Simulation summary

monoclinic HfO2(010) between TiN(001) electrodes, Ti atom (bonded to 5 N at 2.05 to 2.13 Å and 1 O at 2.14 Å; bonded to the added O; 2.1 Å into the electrode from the electrode's outer plane) at interstitial O (2.3 Å into the electrode from the electrode's outer plane) in a stack
functional: PBEsol ΔSCF on r2SCAN geometries
remark: atoms' shifts narrowly missed their lab check; one small model of the interface; the stack has a lower, rebuilt form; includes a wider rearrangement of the stack; atoms move off their sites
XPS binding-energy shift of Ti 2p from the same atom's defect-free value: 0.09 eV
Ti 2p ΔBE, initial-state part (with defect minus without, same atom): 0.15 eV
final-state (screening) contribution to the Ti 2p binding energy shift relative to the same atom in the defect-free structure: -0.06 eV

cubic boron arsenide [F4̄3m], Ti in an interstitial position, charge state +1, 3 unpaired electrons, free-carrier scattering neglected, defect concentration 1 × 10²⁰ cm⁻³
functional: r2SCAN + T-matrix and Boltzmann transport
remark: this method missed its lab check on dopants that give free carriers; leaves out scattering by the defect's spin or reorientation
κL (300 K, massless defect, IFC perturbation only): 133 W/(m K)

solid Fe(C16H22Si2) (C16H22Si2 has SMILES C=C([Si](C)(C)[c-]1cccc1)[Si](C)(C)[c-]1cccc1), molecular crystal, space group P21/c, Z = 4 in the primitive cell
functional: r2SCAN-D4//rev-vdW-DF2
remark: the same calculation in rev-vdW-DF2 missed its lab check on differences between like compounds
sublimation energy at 0 K without ZPE: 102.4 kJ mol⁻¹
ΔH_subl at 298 K (est., static energy less 2RT): 97.4 kJ mol⁻¹
D4 dispersion correction to the static sublimation energy: 73.3 kJ mol⁻¹

P21/c ZrO₂ co-doped with 6.25% V on the cation sublattice and 3.12% N on the anion sublattice, fully relaxed, single Zr₃₀V₂O₆₂N₂ SQS
functional: LDA
remark: not checked against measurements
pseudocubic short-axis length: 5.081 Å
middle pseudocubic lattice parameter: 5.152 Å
longest edge of the pseudocubic cell: 5.239 Å

low-cristobalite SiO₂(101) with 4.9 single silanol groups per square nanometre, reaction O-Ni(acac)* + NH3 → O-Ni(NH2)* + Hacac (co-reactant's ligand exchange; following O-H* + Ni(acac)2 → O-Ni(acac)* + Hacac; the grafted Ni is bonded to one O and one OH of the surface), in-plane supercell area 1.63 nm²
functional: r2SCAN+rVV10
ZPE correction to the adsorption energy of the unreacted adsorbed state: 0.16 eV

gas-phase reaction Hf(MeCp)2(CH3)2 + SiH(NH2)3 → HfH(MeCp)(CH3)2 + Si(NH2)3(cyclo[C(CH3)CHCHCHCH]), second reactant: a molecular model of a hydride on nitride; surface modeled: silicon nitride
functional: PW6B95-D3(BJ)//ωB97X-D3(BJ)
remark: not checked against measurements; the saddle lies below the separated products; another of the model's groups binds in the highest saddle, which may lie too low
enthalpy of the singlet transition state relative to the separated reactants at 298 K: 150.4 kJ mol⁻¹

4H-SiC/SiO₂ heterostructure formed on the polar faces (model no. 4), added F atom (bonded to 1 H at 0.94 Å; 2.2 Å into the amorphous SiO2 from the interface at the Si face (0001) of 4H-SiC) at a regular C-C bond with added 2 F (charge +1; spin moment 1 μB; 0.1 Å into the 4H-SiC from the interface at the Si face (0001) of 4H-SiC) in a stack
functional: HSE06
remark: one small model of the interface; the passivant doesn't stay bonded at the defect; a bond of the stack has broken; the named bond stays whole, and another breaks
F IAO charge (ground state): -0.50 e

tungsten disilicide [I4/mmm], C11b-type, [111] tensile loading, transverse and shear stresses relaxed
functional: r2SCAN
remark: not checked against measurements; in r2SCAN an instability sets in before the peak
critical engineering strain εc at peak tensile stress: 17.5 %